First-principles data

Formula  Space group  System  Method  Remark  Result
amorphous form of InGaZnO4  -  O atom (bonded to 2 In and 1 Ga at 1.87 to 2.14 Å), defect-free, melt-quenched sample 1  r2SCAN meta-GGA  such values missed their lab check; a learned potential made the glass  quadrupole coupling C_Q of ¹⁷O 5.92 MHz; field-gradient asymmetry η 0.74
fourth intermediate in the aqueous cleavage of the Si-O bond of Si(NH2)3-OSiH3 (a cluster model of silicon oxynitride) by HF with H3O⁺  -  3 further explicit waters, etchant at 1 mol/L, its parts already together, associative path; at this point: adduct  ωB97M-V/SMD//B3LYP-D4  -  Si-O Wiberg bond order (bond to the leaving group) 0.58; intrinsic atomic orbital charge on the central Si 1.80 e; intrinsic atomic orbital charge on the leaving O -1.04 e; Si-F Wiberg bond order (new bond) 0.48
process Fe(OAc)2(g) + e⁻ → Fe(OAc)(g) + OAc⁺(g, rearranged) + 2e⁻  -  -  r²SCAN-D4//ωB97X-D3(BJ)  not checked against measurements; a ground state's spin is unsure  thermochemical threshold energy at 0 K 12.52 eV
splitting of adsorbed CH2N into adsorbed HCN and one hydrogen adatom on the silicon-terminated (210) face of HfSi (axis lengths b < c < a)  -  -  r²SCAN+rVV10//rev-vdW-DF2  the same calculation in rev-vdW-DF2 missed its lab check  activation barrier from the adsorbed reactant 1.28 eV
amorphous 1:1:2 indium-gallium-zinc oxide  -  O atom (bonded to 1 In and 2 Ga at 1.86 to 2.20 Å), defect-free, melt-quenched sample 2  r2SCAN meta-GGA  such values missed their lab check; a learned potential made the glass  quadrupole coupling C_Q of ¹⁷O 4.11 MHz; field-gradient asymmetry η 0.20
clean NiAl(110)  -  N atom (bonded to 2 C and Ti; one of 2 alike) of intact adsorbed Ti(NMe2)4, coverage 1.08 × 10¹⁴ cm⁻²  r²SCAN ΔSCF on r²SCAN+rVV10 geometries  not checked against measurements; the hole is probably overscreened in this small cell  core-level N 1s binding-energy shift (relative to N bonded to 2 C and Ti in gaseous Ti(NMe2)4, after adding the adsorbate-free surface's work function) 0.21 eV; final-state (screening) part of the N 1s shift (relative to N bonded to 2 C and Ti in gaseous Ti(NMe2)4, after adding the adsorbate-free surface's work function) -1.88 eV
Al,Ge-codoped m-ZrO2 (P21/c), 12.5% Al and 6.25% Ge per cation site, compensating V_O on 3.12% of O sites  -  zero external stress, random alloy modelled by one Zr26Al4Ge2O62 SQS  r²SCAN+rVV10  not checked against measurements  Hill bulk modulus 184 GPa; Hill shear modulus 78 GPa
dissociative ionization of gas-phase SiBr2I by electron impact to give SiBr2⁺ + I + 2e⁻  -  -  r²SCAN-D4//ωB97X-D3(BJ)  not checked against measurements  thermochemical threshold energy at 0 K 10.72 eV
CO2 on CO-precovered Ru(0001) (5.9 CO/nm²)  -  slab cell with a surface area of 1.02 nm²  RPBE//rev-vdW-DF2  the same calculation in rev-vdW-DF2 missed its lab check on clean surfaces  adsorption energy (negative if bound) 0.73 eV; change in adsorption energy from the clean surface (positive if weaker) 0.37 eV
Si(100)-(2×1):H with one H on each dimer atom  -  etch step (*Si)2(*SiH)SiH + F(g) → (*Si)2(*SiH)Si• + HF(g) (F• taking H), 1.18 nm² slab cell  HSE06-D3(BJ)//r²SCAN+rVV10 with a CCSD(T) cluster correction  not checked against measurements  reaction energy (from the separated reactants to the separated products) -2.47 eV; reaction energy (from the separated reactants to the adsorbed products, before desorption) -2.56 eV; desorption energy of the gaseous product 0.09 eV
amorphous InGaO_x (In/Ga = 1/1)  -  O vacancy (charge +1; the missing O was bonded to 3 Ga; nearest metals Ga at 2.0 Å, Ga at 2.0 Å, Ga at 2.4 Å, In at 3.4 Å and Ga at 3.7 Å)  LAK on r²SCAN geometries  not checked against measurements; a learned potential made the glass; it may ionize in a larger cell; this form is never the stable one in HSE06  standard deviation of the whole ESR pattern from In, Ga and H hyperfine splittings 148.5 mT; standard deviation of the whole ESR pattern from In, Ga and H hyperfine splittings (without the nucleus that adds most) 32.1 mT; participation ratio of the spin (as a share of a cell of about 180 atoms) 0.023
gas-phase dissociative ionization e⁻ + GeMe3(NCO) → GeMe3 + NCO⁺ + 2 e⁻  -  -  PBE0-D3(BJ)//ωB97X-D3(BJ)  not checked against measurements  thermochemical threshold energy at 0 K 16.20 eV
molybdenum monocarbide (MoC)  P-6m2  vacancy-mediated Al diffusion, substitutional on the Mo site, paired with V_Mo  RPBE on r²SCAN geometries  not checked against measurements  solute-vacancy binding energy (positive if they attract) 0.42 eV
Ta–N bond scission in TaO(OH)2-NHTaO(OH)2 (oxidized Ta nitride surface cluster) by aqueous H2O2 with retention of the O–O bond  -  microsolvated by 3 extra waters, 1 mol/L etchant, metal binds the entering ligand first  ωB97M-V/C-PCM//B3LYP-D4  this method missed its lab check; rough, as its top isn't a saddle; the metal has fewer neighbors than in many solids, so may react far more easily than its film; the metal may hold too few waters; ωB97M-V's barriers on metals are below measured ones; forms with a further bridge, which can be much lower, were left out  Gibbs energy barrier at 25 °C (largest rise from the reactants or any minimum reached first) 32.5 kJ/mol; log10 of the Eyring rate per bond in s⁻¹ (25 °C, 1 mol/L of etchant) 7.1
formation of RuCl(CO)3 and HCl from RuCl2(CO)3 and a free H atom via gas-phase abstraction  -  -  PBE0-D3(BJ)//ωB97X-D3(BJ)  the same calculation in ωB97M-V missed its lab check on transition metals' reaction enthalpies  reaction enthalpy at 298 K -128.9 kJ/mol
tritantalum pentanitride (Ta3N5)  Cmcm  Ni_Ta, Wyckoff position 8f, coordinated by 6 N at 2.09 Å on average  HSE06 hybrid DFT  -  distance from the Ni atom to its nearest neighbour, N (charge -1) 1.95 Å; displacement of the Ni atom from the lattice site (charge -1) 0.13 Å; distance from the Ni atom to its nearest neighbour, N (charge -2) 1.97 Å; displacement of the Ni atom from the lattice site (charge -2) 0.18 Å; distance from the Ni atom to its nearest neighbour, N (charge -3) 2.02 Å; displacement of the Ni atom from the lattice site (charge -3) 0.02 Å
amorphous SiO2 with 4.1 OH/nm²  -  reaction O-H* + RuO4 → O-RuO3(OH)* at a full inhibitor layer of 1,2,4-triazole (bound by triazole + OH* → C2H2N3* + H2O; 3.4 per nm²), cell footprint 1.45 nm², gas pressure set to 10 Pa  transition-state theory on rev-vdW-DF2//r²SCAN+rVV10  not checked against measurements; an unconfirmed saddle; one patch of a glass that a learned potential made; the slab has a lower form; with estimated vibrations  log10 of the rate constant of the reaction from the adsorbed state in s⁻¹ (250 °C) -2.7
gas-phase reaction HfCp2Br2 → HfCp2Br + Br  -  -  a collision-limit estimate on ωB97M(2)//PBE0-D3(BJ)  not checked against measurements  log10 of an upper bound on the high-pressure rate constant in s⁻¹ (200 °C) -25.6; log10 of an upper bound on the high-pressure rate constant in s⁻¹ (300 °C) -18.1; log10 of an upper bound on the high-pressure rate constant in s⁻¹ (400 °C) -12.9
surface reaction CH3C(N)NC(CH2)O_ads → CH3C(N)NC(CH)O_ads + H_ads on single-crystal Cu(111)  -  -  optB88-vdW//rev-vdW-DF2  not checked against measurements  reaction energy (each species adsorbed separately) 0.89 eV
a 6-atom W cluster on Mo(110)  -  lowest heaped or upright form  r²SCAN+rVV10  -  shortest W-W distance within the cluster 2.42 Å; shortest distance to a surface Mo atom 2.41 Å; net Bader charge on the cluster -0.37 e; net Hirshfeld spin moment on the cluster 0.0 μB; adhesion energy against the free cluster frozen in this shape (positive if bound) 20.91 eV
Sn on B's site in free-standing monolayer h-BN  -  -  dielectric-dependent range-separated hybrid r²SCAN  the conduction band edge is a weakly bound state; such values missed their lab check  transition level below conduction band (+1/0) 7.00 eV; transition level below conduction band (0/-1) 3.93 eV
an adlayer of atomic C on Ni-terminated δ-Ni2Si(100) (axes b < a < c)  -  1.05 nm² cell  optB88-vdW//rev-vdW-DF2  not checked against measurements; the surface itself rearranges  mean formation energy per adsorbate (3.8 per nm², against CH4(g) and H2(g)) 2.67 eV; mean formation energy per adsorbate (5.7 per nm², against CH4(g) and H2(g)) 2.74 eV
the aqueous conversion of [Ce(HO2)3(H2O)3] (roughly tricapped trigonal prismatic, doublet, ligand bound by 3 O and 3 OH, protonated at coordinated O ×3) to [Ce(HO2)3(H2O)2] (dodecahedral, doublet, ligand bound by 3 O and 3 OH, protonated at coordinated O ×3)  -  balanced by liquid water; ligand, in any protonation state: peroxide  LC-ωPBE-D3(BJ)/SMD//B3LYP-D4 with no outer waters  not checked against measurements  standard Gibbs energy change at 25 °C -6.8 kJ/mol
aqueous equilibrium [SnCl3]⁻ + Cl⁻ ⇌ [SnCl4]²⁻  -  -  LC-ωPBE-D3(BJ)/SMD//B3LYP-D4 with no outer waters  the same calculation in ωB97M-V/SMD missed its lab check; the method's mean absolute error on like measurements is 8.8 log units  log10 of the binding constant at 25 °C -2.9
oxygen-deficient Al-doped rutile TiO2 (2 Ti-site Al and 1 O vacancy in 16 f.u.)  -  (101) film strained to lattice-match RuO2, minimum-energy configuration among those sampled, P1 space group, ideal rutile coordinate system  r²SCAN+rVV10  this method missed its lab check; the rutile cell can't hold a distortion that may lower it; for one orientation of the dopants; the cell is polar, so this may be a frozen ferroelectric's response; r2SCAN+rVV10 missed a lab check of how strain shifts anatase's soft mode; undoped rutile TiO2 comes out much too soft  soft-mode frequency along a 89 cm-1; soft-mode frequency along b 89 cm-1; soft-mode frequency along c 53 cm-1; soft-mode share of the ionic permittivity along a 0.34; soft-mode share of the ionic permittivity along b 0.29; soft-mode share of the ionic permittivity along c 0.64
(001)Si/Si4O5N2 structure  -  N atom (bonded to 3 Si at 1.74 to 1.79 Å; 2.6 Å from the defect's centre; 0.3 Å into the amorphous Si4O5N2 from the interface) at an O vacancy (charge 0; 2.7 Å into the amorphous Si4O5N2 from the interface) in a stack  PBEsol ΔSCF on HSE06 geometries  atoms' shifts narrowly missed their lab check; one small model of the interface  core-level N 1s binding-energy shift (relative to the mean line inside the amorphous Si4O5N2 without the defect) -0.66 eV; initial-state part of the N 1s shift (relative to the mean line inside the amorphous Si4O5N2 without the defect) 0.39 eV; final-state (screening) part of the N 1s shift (relative to the mean line inside the amorphous Si4O5N2 without the defect) -1.05 eV
CoSi2  Fm-3m  Re on Si's site  LAK + defect scattering theory  not checked against measurements  residual resistivity in the dilute limit 15.9 μΩ cm per at.%
an O vacancy near the interface of amorphous HfO2 on amorphous InGa3Zn2O8  -  3.0 Å into the amorphous HfO2 from interface 2, at a site bonded to 3 Hf, Fermi level at the VBM of amorphous InGa3Zn2O8, against O2 molecules  HISS  one site in one model; not checked against measurements  formation energy (charge +1) 2.19 eV; formation energy (charge 0) 6.63 eV
amorphous 1:3:2 indium-gallium-zinc oxide  -  O atom (bonded to 2 In and 1 Zn; 3.06 Å from the defect) at an O vacancy (charge 0; the missing O was bonded to 1 In, 1 Ga and 2 Zn; nearest metals Ga at 1.4 Å, Zn at 1.4 Å, In at 2.5 Å, Zn at 2.7 Å and Zn at 3.4 Å)  r2SCAN meta-GGA  not checked against measurements; a learned potential made the glass; with the core hole its sign may differ  initial-state O 1s binding-energy shift (relative to its element's mean in the defect-free film) -0.80 eV; initial-state O 1s binding-energy shift (relative to the same atom without the defect) 0.18 eV
periclase (magnesia)  -  C_O, ground-state structure at each charge state q  DD-r²SCAN  not checked against measurements  transition level above valence band (-1/-2) 6.33 eV; pressure coefficient of the transition level's height above the valence band (-1/-2) 37 meV/GPa; pressure coefficient of the transition level's depth below the conduction band (-1/-2) 28 meV/GPa
the 180° domain wall on (11-20) in wurtzite MgTe  -  the armchair inversion boundary  HSE06 on r²SCAN+rVV10 geometries  not checked against measurements  wall energy 74.1 mJ/m²; barrier for the whole wall to move one step 83.0 mJ/m²
CH3N(CH3)CH2CN(CH2)CH3* → CH3N(CH2)CCH2* + N(CH3)2* on Si-terminated NiSi2(111)  -  -  harmonic transition-state theory on RPBE//rev-vdW-DF2  -  log10 of the forward rate constant in s⁻¹ (200 °C) 9.0; log10 of the forward rate constant in s⁻¹ (300 °C) 9.9; log10 of the forward rate constant in s⁻¹ (400 °C) 10.5; log10 of the backward rate constant in s⁻¹ (300 °C, per site at unit coverages) 0.0